Simulation summary

Crystal  Symmetry  Case  Theory  Remark  Result  experiment
cubic Rh7Ag  Fm-3m, #225  -  LDA+SOC  -  electronic DOS in a window of about ±0.2 eV centered on the Fermi energy 1.515 states/eV per atom; shear modulus (VRH average) 137.8 GPa; polycrystalline Young's modulus (Hill) 356.6 GPa; C11 415.0 GPa; C12 224.0 GPa; C44 176.2 GPa  -
orthorhombic VTiSi4  F222, #22  (001) in-plane biaxial strain of -1.5%  MACE-MPA-0 (machine-learned potential)  -  average volume per atom 12.9 A^3/atom  -
monoclinic C12H8O2S  C2/c, #15  -  HSE06+D3  -  calculated bandgap 3.82 eV  -
orthorhombic LaAuZn2Si  Imm2, #44  -2.4% uniaxial deformation along [100]  r2SCAN  -  electronic DOS in a window of about ±0.2 eV centered on the Fermi energy 0.333 states/eV per atom; total energy per atom referenced to zero strain 3.610 meV atom⁻¹; uniaxial stress (tension positive) -2.480 GPa  -
monoclinic Cd4Mg3ZnS2Te6  Cm, #8  sheared by +4.5% between the [010] and [100] axes  PET-OMAD-S (machine-learned potential)  -  total energy per atom referenced to zero strain 2.296 meV atom⁻¹; shear stress 0.522 GPa  -
NbVReMoB4  Amm2  -  PET-OMAD-S (machine-learned potential)  -  average volume per atom 10.0 A^3/atom  -
rhombohedral CoPdSi4  R-3m, #166  -  SCAN+rVV10  -  formation energy from the elements -0.35 eV/atom  -
Mn2CoSi  F-43m  -  r2SCAN+rVV10  -  magnetic moment per atom 2.13 μB/atom  -
MnFeCoNi  R3m  -  PBEsol  -  magnetic moment per atom 0.83 μB/atom  MnFeCoNi (fcc, Fm-3m): saturation moment per atom 0.19 μB (as-cast, not at 0 K)
Sc5Bi4Te  I4/mmm  -  SevenNet-0 (machine-learned potential)  -  average volume per atom 27.1 A^3/atom  -
monoclinic Mo4Rh8Co3Ni  Cm, #8  -  optB88-vdW  -  magnetic moment per atom 0.13 μB/atom  -
orthorhombic In2Ga3AlAs6  C222, #21  (001) in-plane biaxial strain of +1.5%  HSE06  -  average volume per atom 25.0 A^3/atom  -
orthorhombic Sc4SiSe2S  Fmmm, #69  -  PET-MAD-S 1.6 (machine-learned potential)  -  average volume per atom 19.9 A^3/atom  -
tetragonal Co4CuIn3  P4/mmm, #123  -  PBEsol+SOC  -  electronic DOS in a window of about ±0.2 eV centered on the Fermi energy 1.069 states/eV per atom; largest on-site spin moment 1.155 Bohr magnetons; largest orbital moment magnitude on any atom 0.111 Bohr magnetons  -
ScFe5  P6/mmm  +3% shear strain between [1-100] and [11-20]  r2SCAN  -  electronic DOS in a window of about ±0.2 eV centered on the Fermi energy 0.797 states/eV per atom; spin polarization P close to the Fermi level -63.34 %; largest on-site spin moment 2.681 Bohr magnetons; total energy per atom referenced to zero strain 2.216 meV atom⁻¹; shear stress 1.723 GPa  -
trigonal Zn4S2SeTe  P3m1, #156  under uniaxial strain of +2% in the [0001] direction, other dimensions fixed  PBEsol+D3(BJ)  doubtful: the gap is so narrow that the bands may be crossed or inverted  calculated minimum direct band gap 0.056 eV  -
tetragonal LiAlS2 (lithium aluminum disulfide)  I-42d, #122  -  HSE06  -  calculated minimum direct band gap 4.602 eV  -
orthorhombic BaCu2SiSe4  I222, #23  +1.6% uniaxial deformation along [100]  r2SCAN-L  -  calculated bandgap 0.94 eV  unstrained BaCu2SiSe4 (trigonal): band gap 2.62 eV (single crystal)
wurtzite magnesium selenide  -  -  PBEsol  -  CBM effective mass 0.19 mₑ  -
Ba3C  Cmme  on the lattice of Ba3O  HSE06  -  calculated bandgap 0.00 eV  -
Sr2SiPtO6  I4/m  on the lattice of Sr2TiPtO6  WC  doubtful: the gap is so narrow that the bands may be crossed or inverted  calculated bandgap 0.07 eV  -
thortveitite-type indium pyrosilicate  -  +0.8% uniaxial deformation along [001]  PET-OMAD-S (machine-learned potential)  -  total energy per atom referenced to zero strain 0.324 meV atom⁻¹; uniaxial stress (tension positive) 1.078 GPa  -
trigonal CdMg7S6Se2  P3m1, #156  -  r2SCANh  -  calculated minimum direct band gap 3.530 eV  -
orthorhombic Ga5N2P2As  Imm2, #44  +2% uniaxial deformation along [010]  HSE06  -  calculated minimum direct band gap 1.320 eV  -